When the prereaction complex for the ligand exchange CuI(g) + AlH(CH3)2(g) → CuH(g) + Al(CH3)2I(g) (singlet state) is calculated with ωB97X-D3(BJ), the Cu-I distance (bond that the reaction breaks) is 2.44 Å, the Cu-I Mayer bond order (bond that the reaction breaks) is 0.77, the Al-H distance (bond that the reaction breaks) is 1.58 Å, the Al-H Mayer bond order (bond that the reaction breaks) is 0.95, the Cu-H distance (bond that the reaction forms) is 3.38 Å and the Cu-H Mayer bond order (bond that the reaction forms) is 0.00.